Simulation summary

According to r²SCAN+rVV10, BaCeAuSe2S (space group Cmcm, No. 63) has a barium 5p occupation number per atom of 6.0, a barycentre of the filled part of the Ba 5p band referenced to the valence band edge E_v of -13.73 eV, a cerium 5d occupation number per atom of 1.9, a cerium 4f occupation number per atom of 1.3, a barycentre of the filled part of the Ce 4f band referenced to the valence band edge E_v of -0.25 eV and a gold 5d occupation number per atom of 9.6.